First-principles data

Compound	System	Theory	Remark	Result
(CH<sub>3</sub>)<sub>3</sub>CNH<sub>2</sub> adsorbed on the Rh(111) surface precovered with 6.0 × 10^14 Cl atoms/cm²	1.01 nm² surface supercell	optB88-vdW//rev-vdW-DF2	the same calculation in rev-vdW-DF2 missed its lab check on clean surfaces	adsorption energy (negative if bound) -1.39 eV; change in adsorption energy from the clean surface (positive if weaker) 0.12 eV
MoF<sub>6</sub> adsorbed on the clean GaN(10-10) surface	adsorbed without dissociation, 1.01/nm²	ωB97M-V//r2SCAN+rVV10	not checked against measurements	adsorption energy (negative if bound) -2.92 eV
MoO<sub>2</sub>Cl<sub>2</sub>/(2×2)-O/Pt(111) with a quarter monolayer of fcc-site O	adsorbed without dissociation, 0.94/nm²	rev-vdW-DF2	not checked against measurements; a bond of the surface opens	adsorption energy (negative if bound) -1.68 eV
Al(CH<sub>3</sub>CH(CH<sub>2</sub>)CH<sub>3</sub>)Cl<sub>2</sub> adspecies on the (110) surface of Al/Ru-terminated RuAl	-	optB88-vdW//rev-vdW-DF2	the same calculation in rev-vdW-DF2 missed its lab check	adsorption energy (negative if bound) -2.58 eV; formation energy (against Al(s), CH4(g), HCl(g) and H2(g)) -2.45 eV
CoCp2 adsorbed on bare W(110)	coverage 0.88 per nm², intact	r2SCAN+rVV10	this method missed its lab check; partly dissociated, with a bond stretched by over 18%	adsorption energy (negative if bound) -5.05 eV
NH3 adsorbed on Ru(10-15) precovered with 1.2 dmbd per nm²	1.69 nm² cell, dmbd: 2,3-dimethylbutadiene	optB88-vdW//rev-vdW-DF2	the same calculation in rev-vdW-DF2 missed its lab check on clean surfaces	adsorption energy (negative if bound) -1.20 eV
Si2Cl6 adsorbed on Si-terminated IrSi(011) (axes b < a < c) precovered with 3.8 PF3 per nm²	1.57 nm² cell	rev-vdW-DF2	this method missed its lab check on clean surfaces	adsorption energy (negative if bound) -0.51 eV; change in adsorption energy from the clean surface (positive if weaker) 0.05 eV
CH<sub>3</sub> adsorbed on Al-terminated θ-CuAl<sub>2</sub>(001) precovered with 2.2 dimethylaminopropoxide groups per square nanometre	1.83 nm² cell, dmap: 1-dimethylamino-2-propoxide	r2SCAN+rVV10//rev-vdW-DF2	the same calculation in rev-vdW-DF2 missed its lab check on clean surfaces; the surface itself rearranges	adsorption energy (negative if bound) -2.03 eV
EtSH adsorbed on bare amorphous Al2O3	coverage 0.90 per nm², intact	HSE06-D3//r2SCAN+rVV10	not checked against measurements; one small patch, and a learned potential made the glass; at best metastable, as a reacted form is lower in r2SCAN+rVV10	adsorption energy (negative if bound) -1.27 eV
CoCp(CO)2 adsorbed on Ge(100)-(2×1), with one OH and one H on each dimer, and every OH on the same side of the row	adsorbed without dissociation, 0.78/nm²	rev-vdW-DF2//r2SCAN+rVV10	not checked against measurements; at best metastable, as a reacted form is lower in r2SCAN+rVV10	adsorption energy (negative if bound) -0.58 eV
MeOH adsorbed on hydroxylated MgO(111), with 13.1 bridging OH per nm²	adsorbed without dissociation, 1.09/nm²	rev-vdW-DF2//r2SCAN+rVV10	not checked against measurements	adsorption energy (negative if bound) -0.53 eV
Al(CH<sub>3</sub>CH(CH<sub>2</sub>)CH<sub>3</sub>)2Cl adsorbed on the Al-terminated Ni<sub>2</sub>Al<sub>3</sub>(10-11) surface	-	RPBE//rev-vdW-DF2	the same calculation in rev-vdW-DF2 missed its lab check	adsorption energy (negative if bound) -0.48 eV; formation energy (against Al(s), CH4(g), HCl(g) and H2(g)) 4.76 eV
SiFI3/HfSi(210) (Si termination, lattice parameters b < c < a)	-	optB88-vdW//rev-vdW-DF2	the same calculation in rev-vdW-DF2 missed its lab check; an adsorbate has partly split; some starts fell apart, so it may be short-lived	adsorption energy (negative if bound) -2.89 eV; formation energy (against HF(g), SiH4(g), HI(g) and H2(g)) -6.16 eV
AlMe2(OiPr) adsorbed on hydroxylated β-Ga2O3(010), with 5.8 terminal OH and 5.8 bridging OH per nm²	adsorbed without dissociation, 0.73/nm²	ωB97M-V//r2SCAN+rVV10	not checked against measurements; counts from the monomer, though the vapour can be largely dimers; a bond of the surface opens	adsorption energy (negative if bound) -2.21 eV
Mo(C6H6)2 adsorbed on Si-terminated tetragonal MoSi2(112)	-	RPBE//rev-vdW-DF2	the same calculation in rev-vdW-DF2 missed its lab check	adsorption energy (negative if bound) 0.18 eV
CoCp2 adsorbed on fluorinated rutile SnO2(110), with 4.7 terminal F and 4.7 bridging F per nm²	adsorbed without dissociation, 0.78/nm²	r2SCAN+rVV10	not checked against measurements; a self-trapped state could be lower; the gap nearly closes, so it's sensitive to the cell and method; depends on the slab's thickness	adsorption energy (negative if bound) -3.19 eV